Mn2Fe (100) in C2/m, 17.3 Å film; GGA-PBEsol; surface energy 3.8 J/m²
CoGaGe in P4/nmm; BEEF-vdW; density of states within about 0.4 eV of the Fermi level 0.439 states/eV per atom; spin polarisation near the Fermi level 12.21 %; largest spin moment on one atom 0.537 μB
NbF4 (niobium(IV) fluoride) in I4/mmm; r2SCAN+D3(BJ); formation energy -3.2 eV per atom
CdHg2ZnTe4 in P-42m, neutral mercury on the cadmium site, 32-atom cell; PBEsol+D3(BJ); calculated gap between filled and empty levels 0.031 eV
TaCoAl2 in P4/mmm; PET-OMat-S (machine-learned potential) (remark: without LO-TO splitting); highest zone-center phonon frequency 375 cm⁻¹
TiFe4Zn in F-43m, gallium incorporated on the zinc sublattice, 1 in 4; r2SCAN+rVV10 (remark: doubtful: it includes the strain energy of another functional's geometry); substitution energy -0.6 eV
Cu8Ge (100) in I4/mmm, 3.8 Å film; HSE06 hybrid DFT (remark: doubtful); density of states within about 0.2 eV of the Fermi level 0.268 states/eV per atom
La6CuAuAl6Si4 in P-62m; PET-OMat-S (machine-learned potential); shear modulus (Hill average) 37.07 GPa; Young's modulus (Hill average) 94.93 GPa; elastic constant C11 99.19 GPa; elastic constant C12 51.44 GPa; elastic constant C13 54.76 GPa; elastic constant C33 135.3 GPa
K2HgGeSe4 in I-42m, sulfur incorporated on the selenium sublattice, 1 in 16; HSE06 hybrid DFT; calculated widest gap near the Fermi level 2.522 eV; calculated gap between filled and empty levels 2.522 eV
Ba2Se3 in P-1, (010) surface, 14.7 Å film; HSE06 hybrid DFT; electron affinity 1.6 eV
BaDy2NiO5 (100) in Immm, 5.6 Å film; GGA-PBEsol; ionization potential 2.8 eV
Cs2Po5 in C2/m, (001) surface, 15.9 Å film; HSEsol; ionization potential 3.5 eV
Mg3Pd4Sb in R-3m, neutral magnesium monovacancy (14-fold site), 32-atom cell, from the pure elements; PET-OMAD-S (machine-learned potential); formation energy 2.0 eV
CsTlBr2 in R-3m, neutral thallium interstitial, 28-atom cell; r2SCAN meta-GGA; largest shift of a host atom 1.561 Å
Sr2CaAu2 in P4/mbm; HSE06 hybrid DFT; density of states within about 0.4 eV of the Fermi level 0.492 states/eV per atom
Hf6NbC7 in R-3m, neutral Hf vacancy (site 3 of 3), 42-atom cell, from the pure elements; r2SCAN meta-GGA; formation energy 9.9 eV
Hf4S7Se in Cm; r2SCAN+D3(BJ); formation energy -1.8 eV per atom
LiCe2O3H (100) in Immm, 6.9 Å film; GGA-PBEsol; density of states within about 0.2 eV of the Fermi level 1.538 states/eV per atom; spin polarisation near the Fermi level 90.66 %; largest spin moment on one atom 0.820 μB
Zn3Sn2O7 in Cmc2_1, neutral hydrogen in an interstitial position, 48-atom cell, from the pure elements; HSE06 hybrid DFT (remark: doubtful: it includes the strain energy of another functional's geometry); formation energy 1.0 eV
IrNi5 in Amm2, (010) surface, 5.1 Å film; r2SCAN meta-GGA; density of states within about 0.2 eV of the Fermi level 0.956 states/eV per atom; spin polarisation near the Fermi level -67.50 %; largest spin moment on one atom 1.152 μB
HfTi2B4 in Immm, niobium incorporated on the titanium sublattice, 1 in 10; GGA-PBEsol; density of states within about 0.4 eV of the Fermi level 0.330 states/eV per atom
YbNiSb in F-43m, neutral antimony on the nickel site, 24-atom cell; GGA-PBEsol; spin polarisation near the Fermi level -21.45 %; largest spin moment on one atom 0.258 μB
Cu2CdGeTe4 in I-42m, Mn substituting for Cu, 1 in 8; r2SCAN meta-GGA; lattice constant a 6.222 Å; lattice constant c 12.09 Å; mean distance from the doped site to its 4 nearest neighbours 2.705 Å; change in volume per atom 2.031 %
2H ε-gallium(II) selenide, rhodium incorporated on the gallium sublattice (site 1 of 2), 1 in 16; MACE-MPA-0+D3(BJ) (machine-learned potential); substitution energy 1.8 eV
AgInHfS4 in Imma, cadmium incorporated on the indium sublattice, 1 in 4; HSE06 hybrid DFT; calculated widest gap near the Fermi level 1.585 eV; calculated gap between filled and empty levels 0.000 eV
CrBr2 (chromium dibromide) in P4_2/mnm, (001) surface plane, 3.7 Å film; r2SCAN+SOC; largest spin moment on one atom 3.826 μB; largest orbital moment on one atom, in size 0.003 μB
SrGaAlS4 in P4/nbm; GGA-PBEsol; lowest optical phonon at the zone centre (negative if imaginary) 58.11 cm⁻¹
Na2CdBr4 in Cmmm, neutral cadmium interstitial, 28-atom cell, from the pure elements; r2SCAN+SOC (remark: doubtful: it includes the strain energy of another functional's geometry); formation energy 1.5 eV
Ni3B (trinickel boride) in Cmcm, (100) surface plane, 4.1 Å film; HSE06 hybrid DFT; work function 4.8 eV
Ga8P7As in P1, neutral gallium monovacancy (site 2 of 8), 32-atom cell; RS-DDH (remark: doubtful); net spin moment of the cell 0.500 μB; largest spin moment on one atom 0.225 μB
CsBH4 (cesium tetrahydroborate) in F-43m, (001) surface plane, 3.6 Å film; evGW0@r2SCAN (remark: doubtful); calculated smallest direct gap 9.407 eV
Ba2SrCa in F-43m, neutral barium on the strontium site, 32-atom cell, from the pure elements; SG4; formation energy 0.0 eV